Computed values

zinc- and titanium-codoped wurtzite GaN, with 8.33% and 8.33% of cation sites occupied, respectively, (0001) epitaxial film, -2% biaxial strain, alloy modeled by one Ga₄₀Zn₄Ti₄N₄₈ SQS; r2SCAN+rVV10; mean bond length of Ti: 1.912 Å
polar orthorhombic (Pca21) ZrO2 with Ce on 12.5% of the cation sites, (001) film at 0% biaxial strain, one quasi-random Zr28Ce4O64 cell, lowest unconstrained path found for polarization reversal in 32 formula units; HSE06 on r2SCAN+rVV10 geometries (remark: not checked against measurements); switching barrier: 23.0 meV per formula unit
MgZnO₂ (Pmc2₁) containing 6.6×10²⁰ cm⁻³ F dopants on O sites (F occupancy of 1.56% of the O sites), ordered alloy, periodic array of neutral dopants, site beside 2 Mg and 2 Zn, at the undoped r2SCAN lattice, site symmetry m, no spin-orbit coupling; TASK on r2SCAN geometries (remark: the same calculation in HSE06 missed its lab check; another form is close in energy, and other methods may prefer it); Fermi level above the valence band edge: 4.362 eV; rise of the absorption edge: 0.589 eV; optical effective mass of the electrons: 0.465 m_e; unscreened plasma energy: 1.40 eV
Zr(C₄H₃O₆)(OH)₂(H₂O)₂⁻ (aq), distorted pentagonal bipyramidal, singlet, ligand bound by 1 alcohol O, 1 alcohol OH and 1 carboxyl O, protonated at coordinated alcohol O; ligand, in any protonation state: L-tartrate; ωB97M-V/SMD//B3LYP-D4 with no outer waters; Wiberg bond order from Zr to the ligand's alcohol O: 0.69; Wiberg bond order from Zr to the ligand's carboxyl O: 0.38; Wiberg bond order from Zr to the ligand's alcohol OH: 0.22; lowest Wiberg bond order from Zr to hydroxide: 0.81; highest Wiberg bond order from Zr to hydroxide: 0.82; lowest Wiberg bond order from Zr to water: 0.33
a-InGaZnO (In:Ga:Zn = 3:2:1), O atom (bonded to 1 In, 1 Ga and 1 Zn; 2.88 Å from the defect) at interstitial H (charge +1; as a hydroxyl; nearest metals Ga at 2.5 Å, In at 2.7 Å, Zn at 2.8 Å, Ga at 3.1 Å and In at 3.1 Å); HSE06 on r2SCAN geometries (remark: such values missed their lab check; a learned potential made the glass; includes a lasting rearrangement of the glass); quadrupole coupling C_Q of ¹⁷O: 4.67 MHz
SiH₄* → SiH₃* + H* over RuSi(110) in the CsCl structure type, Ru/Si-terminated, carrying 6.2 CO/nm², periodic surface cell of 0.97 square nanometres; rev-vdW-DF2 (remark: this method missed its lab check on clean surfaces' barriers); reverse activation barrier from the separately adsorbed products: 0.92 eV; energy of the transition state relative to the gas-phase reactant: -0.31 eV; energy of the transition state less that on the clean surface, both relative to the gas: 0.90 eV
monolayer SnSe2 on a polar monolayer of α-In2Se3-type Al2Se3, 1×1 on 1×1 cells, the polar layer strained to fit, as the polar layer's dipole switches from away from SnSe2 to toward it; rev-vdW-DF2 (remark: not checked against measurements; rough, as the gap is nearly or fully closed; sensitive to the choice of valence shells); change in energy: 0.53 meV/Å²
bare Au(111) surface, ordered monolayer of the alcohol C8H18O (R-OH → RO* + ½ H2, R = octyl); BEEF-vdW on rev-vdW-DF2 geometries (remark: this kind of calculation missed its lab check; without the herringbone reconstruction); packing density with the lowest energy per molecule (out of 3.92, 4.58 and 5.49): 4.58 molecules/nm²
wurtzite GaN alloyed with In at 8.33% of the cation sites, (0001) film, +3% biaxial strain, Ga₄₄In₄N₄₈ SQS cell, homogeneous polarization switching via the h-BN-like structure; r²SCAN (remark: the same calculation in r2SCAN+rVV10 missed its lab check; real films switch at far lower fields); intrinsic coercive field from the path's steepest slope (forward): 34.4 MV/cm; intrinsic coercive field from the path's steepest slope (backward): 34.3 MV/cm
the reaction MoOCl4* → MoOCl3* + Cl* on Mo(321) precovered with 10.8 O per nm², 1.11 nm² cell; optB88-vdW//rev-vdW-DF2 (remark: the same calculation in rev-vdW-DF2 missed its lab check on clean surfaces' barriers; the barrier may be too high, as the path starts above the reactants' lowest state; the layer rearranges into a higher form than its reference, and a lower one may exist; any barrier to entering the layer is left out); energy of the transition state relative to the gas-phase reactant: -2.46 eV
(110)-oriented Si with an otherwise H-saturated surface, reaction GeCl3* + H* → GeCl2* + HCl(g) (elimination from an adsorbed fragment; the group's Cl leaves with the other site's H) at two bonded surface atoms (Si-GeCl3 and Si-H), computational cell spanning 1.25 nm^2; HSE06-D3(BJ)//r2SCAN+rVV10 with a CCSD(T) cluster correction (remark: not checked against measurements; the saddle may be that of another motion); activation barrier: 2.66 eV; reverse barrier (from the adsorbed products): 0.54 eV
Ga vacancy near the interface of a HfO₂ layer on a GaAs(110) substrate, in GaAs, 5.0 Å off interface 2, lower face (110) of GaAs against HfO₂, bonded to 4 As; HSE06 (remark: one site in one model; this method missed its lab check); vertical level above valence band of GaAs (charge -2 to -3): 1.06 eV; relaxation energy after the vertical transition (charge -2 to -3): 0.36 eV; vertical level above valence band of GaAs (charge -3 to -2): 0.50 eV; relaxation energy after the vertical transition (charge -3 to -2): 0.21 eV; mass-weighted displacement ΔQ between the charge states (-2/-3): 3.7 amu^½ Å
missing O atom near the interface of a Si₂N₂O film on Si(001), 4.0 Å deep in the a-Si₂N₂O layer measured from interface 1, bonded to 2 Si; HISS (remark: one site in one model; one charge is only metastable; the same calculation in HSE06 missed its lab check); transition level above valence band of Si (+2/0): -0.29 eV; transition level above valence band of Si (+1/0): -1.02 eV
reactant-side complex in the gas-phase protolytic ligand exchange RhCl(PF₃)₂ + HN(CH₃)₂ → Rh(N(CH₃)₂)(PF₃)₂ + HCl, spin singlet; ωB97M-V//ωB97X-D3(BJ) (remark: not checked against measurements); enthalpy at 298 K relative to the separated reactants: -167.8 kJ/mol
inward diffusion of S at the Si-terminated TaSi2(10-12) surface, 1.0 S atoms/nm², from its most stable site up to 2.15 Å deep to that 2.15 to 4.3 Å deep; BEEF-vdW on rescaled rev-vdW-DF2 geometries (remark: not checked against measurements; a host atom moved far off its site; metastable, as a structure with a displaced host atom lies over 1 eV lower; the saddle leads to a state with a displaced host atom; not the effective barrier, as the route passes a lower minimum that would trap the atom); energy of the saddle point relative to the starting site (without zero-point energy): 1.10 eV
amorphous In-Zn-O with In:Zn = 1:1, metal with a share of the trapped electrons at interstitial H (charge -1; with two electrons trapped on metals); HSE06 ΔSCF on r2SCAN geometries (remark: not checked against measurements; a learned potential made the glass; without the cell's charged background, about 0.2 eV higher per unit of positive charge; most sites may ionize in a larger cell; some sites aren't minima in HSE06; most sites include a lasting rearrangement of the glass; most sites are probably less stable than at charge +1); core-level In 3d binding-energy shift (relative to its element's mean in the defect-free film, mean over 38 sites where that is In): -0.46 eV; core-level In 3d binding-energy shift (relative to its element's mean in the defect-free film, lowest of 38 sites where that is In): -1.18 eV; core-level In 3d binding-energy shift (relative to its element's mean in the defect-free film, highest of 38 sites where that is In): 0.04 eV; core-level In 3d binding-energy shift (relative to its element's mean in the defect-free film, mean over the 12 sites where it's bonded to 3 O): -0.49 eV; core-level In 3d binding-energy shift (relative to its element's mean in the defect-free film, mean over the 19 sites where it's bonded to 4 O): -0.43 eV; core-level In 3d binding-energy shift (relative to its element's mean in the defect-free film, mean over the 7 sites where it's bonded to 5 O): -0.46 eV